LDA run on Tl2CO3 (dithallium carbonate) (C2/m), (001) slab, 6.4 Å thick film finished: IP = 5.6 eV
HSE06 run on Sr3CaS4 (P4/mmm), (110) surface, 5.9 Å film finished: IP = 5.2 eV
PBEsol run on O8Pb2Ti3 (C2/m) finished: reciprocal of the direction-averaged inverse hole effective mass = 0.618 m₀, modulus of rigidity (Hill average) = 40.55 GPa, Young's modulus E in the Hill approximation = 106.5 GPa, Poisson's ratio (Hill) = 0.313, longitudinal sound speed in the polycrystalline material = 4.793 km/s
r2SCAN run on Mo2CrRuN4 (P3m1) finished: a = 2.806 Å, length of lattice vector c = 11.10 Å
HSE06 run on InGa3Al2Sb6 (C2), neutral Al-on-Ga antisite (site 2 of 3), 36-atom cell, from the pure elements (remark: doubtful: it includes the strain energy of another functional's geometry) finished: defect formation energy = -0.1 eV
r2SCAN run on Mg2ScZn (I4/mmm), La substituting for Sc, 1 in 10 finished: a = 4.608 Å, length of lattice vector c = 15.59 Å, doped-site bond distance d_avg, averaged over the 4 nearest neighbours = 2.974 Å, relative change in volume per atom = 2.405 %
SevenNet-l3i5 (machine-learned potential) run on K2MgGeS4 (I-42m), (100) surface, 11.4 Å film finished: E_surf = 0.2 J/m2
r2SCAN run on BaSiF6 (barium fluosilicate) (Fm-3m), (110) slab, 12.1 Å thick film finished: electron affinity = 1.8 eV
PBEsol run on HgPb2Se2SnTe2 (P2/m) finished: N(E) within ~0.4 eV of E_F = 0.252 states/eV per atom
PET-OMat-S (machine-learned potential) run on AlC2Hf4Te (P-6m2), neutral Al antisite on the Hf site (site 1 of 2), 32-atom supercell, referenced to the pure elements finished: defect formation energy = 2.3 eV
r2SCAN run on AgCu7 (Cmmm), Li atom occupying an Ag lattice site, 1 out of 4 finished: a = 5.170 Å, cell length b = 10.34 Å, length of lattice vector c = 3.604 Å, doped-site bond distance d_avg, averaged over the 12 nearest neighbours = 2.567 Å, relative change in volume per atom = -1.317 %
PBEsol run on GaOs4SnW2 (P4/mmm) finished: theoretical electronic band gap = 0.0 eV
r2SCAN run on NiAgAl2 (P4/mmm) finished: N(E) within ~0.2 eV of E_F = 0.235 states/eV per atom, mean magnitude of the group velocity on the Fermi surface = 9.644 10⁵ m/s
HSE06 run on BiLuO4(001) (P2/c), 5.4 Å thick film finished: theoretical electronic band gap = 2.7 eV
r2SCAN+rVV10 run on Ca3Ag3As2Sb (P-62m) finished: ΔE_f = -0.9 eV/atom
rVV10 run on Mo2S3Te3W (Cm), two-dimensional structure, 1 monolayer finished: effective mass of electrons = 0.66 m₀